Calculated properties

Hf4Co2Cd5 [P2/m], interstitial C by r²SCAN -> binding energy of one added C atom -0.12 eV, volume that one added C atom takes up 8.5 Å³, change of the cell's net moment with one C atom added 0.00 μB